According to PBEsol + Landauer transport, the fcc Cu(111) / D022 Al3Nb(112) junction (listed from the bottom up, matched at 15:3 surface cells, strained by up to 2.1%, each crystal's close-packed rows turned from the last one's by 11°) (remark: the same calculation in r2SCAN missed its lab check on sharp joins of pure metals; an idealized interface; sensitive to the cell, as the crystal has few channels) has a RA of 6.46 fΩ m², an average reflection probability R for electrons incident from the lower Cu side of 92.2 %, a mean electron reflection probability for incidence from the upper Al3Nb of 20.1 % and an area-normalized Landauer conductance of 0.08687 ×10¹⁵ S/m². According to PBEsol + Landauer transport, the Σ21 (111) twist grain boundary in fcc Al (remark: the same calculation in r2SCAN missed its lab check) has a RA of 0.227 fΩ m², a mean probability of electron backscattering at the interface of 25.1 % and an area-normalized Landauer conductance of 1.104 ×10¹⁵ S/m². At the PBEsol + Landauer transport level, the asymmetric 90.0° tilt grain boundary about [110], (-1 1 0)/(0 0 -1) in CsCl-type RuAl (remark: the same calculation in r2SCAN missed its lab check on pure metals' clean boundaries; without spin, though a magnetic state lies lower) shows a RA of 1.87 fΩ m², an average reflection probability R for electrons incident from the (-1 1 0) grain of 72.1 %, an average reflection probability R for electrons incident from the (0 0 -1) grain of 70.1 % and an area-normalized Landauer conductance of 0.3802 ×10¹⁵ S/m². According to PBEsol + Landauer transport, the [1-100]-tilt symmetric grain boundary on (11-23) in hcp-Ti (remark: the same calculation in r2SCAN missed its lab check; may depend on the cell's size; its magnetic state is unsure) has a RA of 4.47 fΩ m², a mean probability of electron backscattering at the interface of 74.8 % and an area-normalized Landauer conductance of 0.1672 ×10¹⁵ S/m².